formula; space group; system; method; remark; result
OH-terminated amorphous HfO₂ (6.7 OH nm⁻²); -; "reaction HfCl4 → HfCl3* + Cl* at a full inhibitor layer of benzenethiol (bound by PhSH + OH* → C6H5S* + H2O; 4.2 per nm²), 10 Pa gas pressure, 1.19 nm² cell"; transition-state theory on rev-vdW-DF2//r²SCAN+rVV10; "not checked against measurements; one patch of a glass that a learned potential made; the product can fall back, so it assumes a further step that takes 1 s; with estimated vibrations"; "log10 of the net rate per site in s⁻¹, ignoring competing reactions (150 °C) -18.5; log10 of the net rate per site in s⁻¹, ignoring competing reactions (250 °C) -17.6; log10 of the net rate per site in s⁻¹, ignoring competing reactions (350 °C) -16.9"
Si in place of one Ta atom 0.9 Å below the N-terminated ε-TaN(10-11) surface; -; -; rev-vdW-DF2; -; "height of Si above the clean surface's top atoms -1.16 Å; displacement of Si from the lattice site 0.31 Å; distance from Si to the nearest N 1.78 Å; Bader charge of Si 1.97 e; largest displacement of a host atom 0.28 Å"
amorphous In-Ga-Zn oxide (In:Ga:Zn = 3:2:1); -; "O atom (bonded to 3 In; 3.15 Å from the defect) at an O vacancy holding one H (charge +1; as H on metal; the missing O was bonded to 2 In, 1 Ga and 1 Zn; nearest metals Ga at 1.9 Å, Zn at 2.5 Å, In at 2.7 Å, In at 3.1 Å and In at 3.6 Å)"; r2SCAN; "such values missed their lab check; a learned potential made the glass"; "quadrupole coupling C_Q of ¹⁷O 5.50 MHz; field-gradient asymmetry η 0.12"
initially clean bixbyite In₂O₃(111) after adsorption of 5.1 HCl/nm²; -; reaction HCl(g) → HCl(surface, split or whole), cell area 1.78 nm²; HSE06//r²SCAN+rVV10; "not checked against measurements; a rebuilt layer, which a real surface needn't reach"; "mean reaction energy (from zero up to this coverage) -1.50 eV; mean reaction energy (from 3.4 per nm² up to this coverage) -0.94 eV"
gaseous RuI2(CO)2; -; name: dicarbonyldiiodoruthenium; r²SCAN-D4//ωB97X-D3(BJ); "not checked against measurements; probably a little low, as the bonds to iodine come out too short"; "vertical electron affinity 2.22 eV; anion vertical detachment energy 3.89 eV"
gas-phase reaction NbF₅ + N₂H₄ → Nb(NH₂NH)F₄ + HF; -; -; PBE0-D3(BJ)//ωB97X-D3(BJ); the same calculation in ωB97M-V missed its lab check on transition metals' reaction enthalpies; reaction enthalpy at 298 K 12.3 kJ/mol
clean (0001) surface of ruthenium; -; "surface Ru atom (bonded to 9 Ru, and to C and Si of the adsorbate; 0.2 Å above the adsorbate-free surface's top heavy atom) beside reacted SiMe3F (split into C2H6FSi (on Ru) and CH3 (on Ru)), adsorption density 0.99 nm⁻²"; r²SCAN ΔSCF on r²SCAN+rVV10 geometries; "its lab check passed, but had no case like this; other products may be lower"; "core-level Ru 3d5/2 binding energy (from the Fermi level, calibrated to one measured line) 279.78 eV; core-level Ru 3d5/2 binding-energy shift (relative to the substrate's own line) -0.21 eV; initial-state part of the Ru 3d5/2 shift (relative to the substrate's own line) -0.26 eV; final-state (screening) part of the Ru 3d5/2 shift (relative to the substrate's own line) 0.05 eV"
cubic Ta (tantalum); Im-3m, No. 229; randomly distributed B interstitials, 12.0 for every 100 atomic sites of the perfect crystal; PBEsol; -; "root-mean-square displacement of the atoms from their lattice sites 0.26 Å; largest principal strain against the perfect crystal at equal volume (in any cell, uncertain by up to 2 points) 2.3 %; mean number of Ta neighbors of an interstitial 6"
amorphous oxide of In and Zn in the atomic ratio 1:1; -; "O atom (neighbours Zn at 1.99 Å (which has 4 O), In at 2.22 Å (5 O), In at 2.24 Å (6 O), In at 2.24 Å (6 O); 2.52 Å from the defect) with the most spin in its sphere at interstitial H (charge 0; as H on metal; nearest metals Zn at 1.7 Å, Zn at 1.8 Å, In at 2.4 Å, Zn at 3.2 Å and In at 3.3 Å)"; LAK on r²SCAN geometries; "a learned potential made the glass; the structure isn't a minimum in HSE06; this form is never the stable one in HSE06"; "net s spin on the atom (in its PAW sphere) 0.004 electrons; net p spin on the atom (in its PAW sphere) 0.145 electrons"
reaction Cu(acac)* → Cu* + acac* on Cu(111); -; acac: acetylacetonate; r²SCAN+rVV10//rev-vdW-DF2; the same calculation in rev-vdW-DF2 missed its lab check; activation barrier from the adsorbed reactant 0.65 eV
Ge(100)-(2×1):H with one H on each dimer atom; -; etch step (*Ge)2(*GeH)GeH + H2O(g) → (*Ge)(*GeH)GeH(OH) + *GeH (H2O breaking the Ge-Ge back bond), cell area 1.28 nm²; rev-vdW-DF2//r²SCAN+rVV10; r2SCAN+rVV10 missed its lab check on barriers; "activation barrier (from the adsorbed state) 1.59 eV; transition-state energy (relative to the separated reactants) 1.38 eV; reverse barrier 0.63 eV; overall barrier (largest rise from any state to a later one) 1.59 eV"
amorphous oxide with a metal composition of In:Ga:Zn = 1:3:2; -; "Zn atom (bonded to 4 O; 3.38 Å from the defect) at an O vacancy holding one H (charge +1; as H on metal; the missing O was bonded to 1 In and 2 Ga; nearest metals Ga at 1.9 Å, Ga at 1.9 Å, In at 2.7 Å, Zn at 3.4 Å and In at 3.5 Å)"; LAK on r²SCAN geometries; "such values missed their lab check; a learned potential made the glass"; quadrupole coupling C_Q of ⁶⁷Zn 17.9 MHz
MeOH adsorbed on β-Si3N4(0001) with 6.0 F and 6.0 NH per nm²; -; molecular adsorption, coverage 0.67 nm⁻²; r²SCAN+rVV10; not checked against measurements; adsorption energy (negative if bound) -0.53 eV
amorphous In-Ga-Zn oxide (In:Ga:Zn = 2:2:1); -; "O atom (bonded to 1 In and 2 Ga; 3.76 Å from the defect) at interstitial H (charge +1; as a hydroxyl; nearest metals Ga at 2.4 Å, In at 2.5 Å, Zn at 2.8 Å, Ga at 2.9 Å and In at 3.4 Å)"; r2SCAN; "not checked against measurements; a learned potential made the glass; without the cell's charged background, about 0.2 eV higher per unit of positive charge; with the core hole its sign may differ"; "initial-state O 1s binding-energy shift (relative to its element's mean in the defect-free film) 0.67 eV; initial-state O 1s binding-energy shift (relative to the same atom without the defect) 0.33 eV"
gaseous WClBr3; -; name: tribromochlorotungsten; CCSD(T)//ωB97X-D3(BJ); not checked against measurements; "vertical ionization energy 7.98 eV; adiabatic ionization energy 7.88 eV; vertical electron affinity 1.74 eV; adiabatic electron affinity 2.36 eV; anion vertical detachment energy 2.84 eV"
amorphous InGaZnO4; -; O atom (bonded to 2 In and 1 Zn at 1.87 to 2.05 Å), defect-free, quenched sample 5; r²SCAN with semicore states; "such values missed their lab check; a learned potential made the glass"; quadrupole coupling C_Q of ¹⁷O 4.87 MHz